| compound | symmetry | system | method | result | expt. |
|---|---|---|---|---|---|
| Ni2GaO4 | Fd-3m | - | PBE+U | calculated E_g sampled on the k-grid (possibly larger than the full-zone gap, set to 0 when less than 0.1 eV) 0.00 eV | - |
| Na6Sn2S7 | C2/c, monoclinic | ε_biax = -2.25% in the (100) plane | PET-OMAD-S (machine-learned potential) | E_strained − E_unstrained 2.871 meV atom⁻¹; avg. in-plane stress (+ = tension) -0.845 GPa | - |
| scandium orthotantalate | C2/c, monoclinic | - | DFT (PBEsol) | E − E(P-4m2) -73.81 meV atom⁻¹ | - |
| BaSrZr2O6 | Pmm2, orthorhombic | external pressure of 3 GPa | DFT (PBEsol) | cell parameter a 4.134 angstrom; lattice parameter b 8.266 angstrom; c 4.134 angstrom; mass per unit volume 5.919 g cm⁻³; average nearest-neighbor distance ⟨d_NN⟩ 2.227 angstrom; mean distance between the zirconium site and the 6 closest atoms 2.067 angstrom | - |
| BaSrMn2O6 | P-6m2, hexagonal | in the ferromagnetic phase | HSE06 hybrid DFT | calculated band gap 2.66 eV | - |
| DyMn2Si2 | I4/mmm | - | DFT (PBEsol) | cell parameter a 3.852 angstrom; c 10.14 angstrom; mass per unit volume 7.253 g cm⁻³; average nearest-neighbor distance ⟨d_NN⟩ 2.461 angstrom | a = 3.923, c = 10.453 Å (ThCr2Si2 type, powder, X-ray diffraction) |
| Sc3In2N5 | I4/mmm | +0.5% biaxial strain in the (001) plane | PET-MAD-S 1.6 (machine-learned potential) | E_strained − E_unstrained 0.652 meV atom⁻¹; avg. in-plane stress (+ = tension) 1.750 GPa | - |
| InScO3 | P2/m, monoclinic | - | DFT (PBEsol) | calculated band gap 1.32 eV | - |
| Al3Ga3As4Sb2 | Cm, monoclinic | - | DFT (PBE) | average electron effective mass 0.05 m0 | - |
| W2MoS6 | - | two-dimensional structure, uniaxial strain ε_xx = +1.2%, x ∥ shortest lattice vector | GFN1-xTB (tight binding) | calculated band gap 1.74 eV | - |
| HfGeSi4N8 | Pm, monoclinic | +2.4% (001) biaxial strain, out-of-plane dimension fixed | HSE06@PBE | calculated band gap 4.18 eV | - |
| Pb2SnZrO6 | P4/mmm, tetragonal | - | DFT (PBEsol) | E_f -1.99 eV per atom | - |